DFT results

At the PET-OMat-S (machine-learned potential) level, ordered SiS$_{1.5}$Se$_{0.5}$ in P$\bar{1}$ (P$\bar{1}$ atomic arrangement with 0% mixed pairs) (remark: doubtful: it includes the strain energy of another functional's geometry) shows a formation energy of -0.62 eV/atom.

According to DFT (r2SCAN), orthorhombic In$_{2}$W$_{3}$O$_{12}$ has a formation energy of -2.17 eV/atom.

According to DFT (PBEsol), Cs$_{2}$CuIrCl$_{6}$ in Fm$\bar{3}$m has a formation energy of -1.11 eV/atom.

At the OFR2 level, KTe$_{3}$ in C2/m (remark: doubtful: it includes the strain energy of another functional's geometry) shows a formation energy of -0.42 eV/atom.